Simulation summary

r2SCAN+rVV10 predicts that LaAuSbS [#166] has a mean Bader charge (La) of 1.83 e, a mean Bader charge (Au) of -0.87 e, a mean Bader charge (Sb) of 0.28 e and a mean Bader charge (S) of -1.24 e.
DFT-r2SCAN predicts that Y7Al [#225] has a mean Bader charge (Al) of -2.26 e.
DFT-r2SCAN predicts that BaNi2In [#51] has a mean Bader charge (Ba) of 1.11 e, a mean Bader charge (Ni) of -0.36 e and a mean Bader charge (In) of -0.38 e.
DFT-r2SCAN gives VW4Si10 [#139] a mean Bader charge (V) of 0.88 e, a mean Bader charge (W) of 0.11 e and a mean Bader charge (Si) of -0.13 e.
DFT-r2SCAN predicts that Ti4Rh3Cu4 [#71] has a mean Bader charge (Ti) of 1.42 e, a mean Bader charge (Rh) of -1.23 e and a mean Bader charge (Cu) of -0.50 e.
DFT-r2SCAN predicts that Cr2Pd4Cu3 [#12] has a mean Bader charge (Cr) of 0.94 e, a mean Bader charge (Pd) of -0.50 e and a mean Bader charge (Cu) of 0.04 e.
r2SCAN+U gives Sr2FeAmO6 [#225] a mean Bader charge (Sr) of 1.65 e, a mean Bader charge (Fe) of 1.96 e, a mean Bader charge (Am) of 2.34 e and a mean Bader charge (O) of -1.26 e.
r2SCAN+rVV10 predicts that C11H10O5 [#4] has a mean Bader charge (C) of 0.38 e, a mean Bader charge (H) of 0.19 e and a mean Bader charge (O) of -1.22 e.
DFT-r2SCAN predicts that Sr3Ga8 [Immm] has a mean Bader charge (Sr) of 1.38 e and a mean Bader charge (Ga) of -0.52 e.
r2SCAN+rVV10 gives AcMg3Bi3 [#148] a mean Bader charge (Ac) of 1.74 e, a mean Bader charge (Mg) of 1.51 e and a mean Bader charge (Bi) of -2.09 e.
DFT-r2SCAN gives Hf4AuGaC2 [#187] a mean Bader charge (Hf) of 1.74 e, a mean Bader charge (Au) of -1.37 e, a mean Bader charge (Ga) of -1.10 e and a mean Bader charge (C) of -2.24 e.
DFT-r2SCAN gives Ag3Au5 [#2] a mean Bader charge (Ag) of 0.24 e and a mean Bader charge (Au) of -0.14 e.
r2SCAN+rVV10 gives K2LiSrBr5 [#36] a mean Bader charge (K) of 0.85 e, a mean Bader charge (Li) of 0.90 e, a mean Bader charge (Sr) of 1.58 e and a mean Bader charge (Br) of -0.84 e.
r2SCAN+U predicts that LiLa2WO6 [#14] has a mean Bader charge (Li) of 0.91 e, a mean Bader charge (La) of 2.16 e, a mean Bader charge (W) of 2.80 e and a mean Bader charge (O) of -1.34 e.
r2SCAN+U predicts that α-MnTe2O5 has a mean Bader charge (Mn) of 1.58 e, a mean Bader charge (Te) of 2.38 e and a mean Bader charge (O) of -1.27 e.
r2SCAN+U predicts that Sr7CaMnFe7O24 [#160] has a mean Bader charge (Sr) of 1.63 e, a mean Bader charge (Ca) of 1.65 e, a mean Bader charge (Mn) of 1.97 e, a mean Bader charge (Fe) of 1.97 e and a mean Bader charge (O) of -1.20 e.